MgF2(110), top Mg atom (originally bonded to 5 F) carrying 1 tfac (the surface has 1 F fewer; tfac = trifluoroacetylacetonate), 1.58 nm² cell / r2SCAN+rVV10 / QTAIM charge of the Mg atom: 1.80 e / total Bader charge on the ligands: -0.88 e / distance the Mg atom is displaced outwards: 0.18 angstrom / minimum Mg-surface bond length: 2.00 angstrom / number of unbroken bonds between the Mg atom and the surface: 5
pristine AlN(11-20), neutral Mg atom on Al's site, in-plane supercell area of 1.07 nm² / r2SCAN+rVV10 (remark: charges from the smooth valence density) / Bader charge of the Mg atom (in the top atomic layer): 1.63 e / Bader charge of the Mg atom (in the second atomic layer): 1.62 e / Bader charge of the Mg atom (in the fourth atomic layer): 1.61 e / Bader charge of the Mg atom (in the fifth atomic layer): 1.61 e